Calculated properties

aluminum antimonide (R3̄m), at 2 GPa | DFT (PBEsol) | near-Fermi-level density of states (DOS, window half-width ≈ 0.2 eV) 0.515 states/eV per atom | Fermi velocity averaged over the Fermi surface 13.78 10⁵ m/s
yttrium chloride, sheet, under an in-plane biaxial strain of -0.75% | HSE06@PBE | calculated smallest direct gap 6.704 eV
Mo2 Si4 Ta3 Zr3 (Amm2), +2.4% shear, axes [100] and [001] | MACE-MPA-0 (machine-learned potential) | strain energy E_s 3.337 meV atom⁻¹ | τ 2.663 GPa
Al1 Lu1 O3 (P3m1), with the lattice vectors of ScLuO₃ | DFT (PBE) | lowest zone-center optical phonon frequency (negative if imaginary) 124.2 cm⁻¹ | orientationally averaged electronic relative permittivity ε_r,∞ 4.238
Cr2 Li3 Zn3 (P4mm), (001) in-plane biaxial strain of +1.5% | SevenNet-l3i5 (machine-learned potential) (remark: doubtful: it relaxed to a cell whose proportions differ from the given one's by over 8%) | strain energy E_s 1.040 meV atom⁻¹ | average in-plane normal stress (+ tensile, − compressive) 0.688 GPa
Ba2 Cl2 Cu3 O4 (I4/mmm), +2.25% shear, axes [001] and [100] | DFT (PBEsol) | near-Fermi-level density of states (DOS, window half-width ≈ 0.4 eV) 0.294 states/eV per atom | strain energy E_s 0.366 meV atom⁻¹ | τ 0.322 GPa
Mo2 S3 Te1, sheet | r2SCAN meta-GGA | electron affinity 4.08 eV
Fe1 Zn1 (Pm3̄m) | DFT-LDA | magnetic moment per atom 0.88 μ_B/atom
Ge1 Pt2 (P6₃/mmc), at 10 GPa | DFT (PBEsol) | relative change in volume ΔV/V_0 -5.163 %
In1 N2 Sc1 (P4/mmm) | PBE0 | calculated bandgap 2.09 eV
Al2 Ga1 N4 Sc1 (Pm), (001) in-plane biaxial strain of -1.6% | DFT (PBE) | lowest zone-center optical phonon frequency (negative if imaginary) 135.7 cm⁻¹ | orientationally averaged electronic relative permittivity ε_r,∞ 5.515 | static refractive index n(0) averaged over directions 2.348
CuCl (F-43m), on the lattice of CuBr | GFN1-xTB (tight binding) | electron band mass 0.51 m_e [experiment: unstrained CuCl (F-43m): electron mass 0.43 m_e]
tantalum dioxyfluoride (P4/mmm), ε_[110] = -0.75%, uniaxial | DFT (PBEsol) | mean ε_trans 0.262 %
ScBN2 (P3m1) | PBE0 | calculated bandgap 3.99 eV
Sn3Zr2TiO9 (Amm2) | DFT (PBEsol) | mean atomic volume 13.7 Å^3/atom
Au2 Cu1 Pd3 Sn6 (P3̄m1) | PET-OMat-S (machine-learned potential) | formation energy -0.33 eV/atom